DFT results

| Crystal | Case | Theory | Remark | E_des of the etch product [eV] |
|---|---|---|---|---|
| α-AlF3(01-12) carrying one AlF3 adspecies | reaction Al(NH3)* + 3 F* → AlF3(NH3)(g) at the added Al atom (originally bonded to 5 F), in-plane supercell area: 1.92 nm2 | rev-vdW-DF2//r²SCAN+rVV10 | not checked against measurements; a state may be metastable | 2.25 |